With r²SCAN+U, we obtain for Sr2FeAuO6 in C2/m (remark: without LO-TO splitting) a highest phonon wavenumber at q = 0 (without LO–TO splitting) of 627 cm⁻¹.